First-principles data

crystal, functional, remark, result
Mg monomer on bare GaN(10-10), HSE06//r2SCAN+rVV10, "the same calculation in r2SCAN+rVV10 missed its lab check on barriers; the adatom is metastable, as it's lower once it enters or rearranges the surface", "ΔE_hop, easy direction 0.396 eV; ΔE_hop, second easiest direction 1.094 eV"
Sn monomer on bare InAs(110), r2SCAN+rVV10, "this method missed its lab check on barriers; the adatom is metastable, as it's lower once it enters or rearranges the surface", "ΔE_hop, easy direction 0.430 eV; ΔE_hop, second easiest direction 0.885 eV"
"single Nb adatom on bare CoSi2(111), ending in a Si-Co-Si trilayer", r2SCAN+rVV10, this method missed its lab check on barriers, "ΔE_hop, easy direction 2.324 eV"
single Co adatom on Mg-substituted Ta(110) (Mg in 1/4 of the top layer), GGA-PBEsol, not checked against measurements; functionals disagree on its spin; the added element's arrangement is assumed, "ΔE_hop, easy direction 1.637 eV; adatom–surface atom exchange barrier, Eex 0.981 eV"
single Cr atom adsorbed on Ru(0001) with a monolayer of H in the fcc hollow sites, rev-vdW-DF2, the same calculation in r2SCAN+rVV10 missed its lab check on barriers, "ΔE_hop, easy direction 0.259 eV"
single H atom adsorbed on Rh(100), RPBE, the same calculation in r2SCAN+rVV10 missed its lab check on barriers, "ΔE_hop, easy direction 0.060 eV"
single zinc adatom supported on monolayer PtSe2 in the 1T phase, rev-vdW-DF2, the same calculation in r2SCAN+rVV10 missed its lab check on barriers, "ΔE_hop, easy direction 0.026 eV"
"a single In adatom on bare Ge(100), with buckled dimers (p(2×2))", r2SCAN+rVV10, this method missed its lab check on barriers; may depend on the cell and k-mesh, "ΔE_hop, easy direction 0.191 eV; ΔE_hop, second easiest direction 0.241 eV"
single O atom adsorbed on Ir(100), GGA-PBEsol, the same calculation in r2SCAN+rVV10 missed its lab check on barriers, "ΔE_hop, easy direction 0.316 eV"
a single Ag adatom on Zr(0001), RPBE, the same calculation in r2SCAN+rVV10 missed its lab check on barriers; the program warned about an electronic state; the slab's magnetism may be an artefact, "ΔE_hop, easy direction 0.062 eV"
single Al atom adsorbed on W(211), RPBE, the same calculation in r2SCAN+rVV10 missed its lab check on barriers, "ΔE_hop, easy direction 0.432 eV; ΔE_hop, second easiest direction 1.574 eV; adatom–surface atom exchange barrier, Eex 2.147 eV"
"a single Fe adatom on bare WC(0001), ending in W", rev-vdW-DF2, the same calculation in r2SCAN+rVV10 missed its lab check on barriers, "ΔE_hop, easy direction 0.328 eV"